Simulation summary

Compound & Space group & Functional & Mixing energy relative to In$_4$SSeTe$_4$ and Bi$_4$SSeTe$_4$ in the Cm structure [meV per atom] \\
\hline
ordered InBiS₀.₅Se₀.₅Te₂ & Cm, No. 8 & rVV10 & 10.06 \\